First-principles data

Q: What does DFT (r2SCAN) give for the (0001) NiCoSi$_{4}$ surface (R$\bar{3}$m) (top layer Si, then Ni and, on the other side, top layer Si, then Co)?
A: The mean surface energy is 1.50 J/m² and the mean tensile surface stress averaged over directions is 1.1 N/m.

Task: estimate the r²SCAN+U result for the (10$\bar{1}$1) double perovskite FeCoLa$_{2}$O$_{6}$ surface (R$\bar{3}$) (top layer a half layer of LaO, then O and Co and, on the other side, top layer a half layer of LaO, then O and Fe).
Answer: mean surface energy 1.57 J/m², filled surface states above valence top 0.24 eV, empty surface states below conduction bottom 0.20 eV and mean tensile surface stress averaged over directions 0.0 N/m

Task: estimate the r²SCAN+U result for the (01-1) surface of Cu3Cr4(PO4)6 (P-1) (ending in O over half a plane of O, Cu and PO2).
Answer: mean surface energy 1.03 J/m², filled surface states above valence top 0.15 eV and mean tensile surface stress averaged over directions 1.8 N/m

Task: estimate the DFT (r2SCAN) result for the (10$\bar{1}$1) Sn$_{2}$AuPd$_{3}$La$_{2}$ surface (P3m1) (top layer a half layer of Sn, then La).
Answer: mean surface energy 1.13 J/m² and mean tensile surface stress averaged over directions 1.7 N/m